## tetragonal RuLaKO4 (I4mm)
r²SCAN results
volume per atom: 13.5 A^3/atom

## BiSbSe3, nanosheet
GGA-PBEsol results
electron affinity (EA): 5.00 eV

## trigonal Al2BN3 (P3m1)
WC results
computed minimum direct band gap: 4.666 eV

## Ni2PtCuAl2 (P-4m2)
MACE-MPA-0 (machine-learned potential) results
volume per atom: 15.6 A^3/atom